Q: What does PBE give for cubic InAlP2 (space group F-43m, #216) (remark: doubtful: it includes the strain energy of another functional's geometry)?
A: The energy difference ΔE with respect to the R3m ordered configuration is -0.023 meV/atom.

Q: What does SCAN give for cubic GaAlP2 (space group F-43m, #216) (remark: doubtful: it includes the strain energy of another functional's geometry)?
A: The energy difference ΔE with respect to the R3m ordered configuration is 0.022 meV/atom.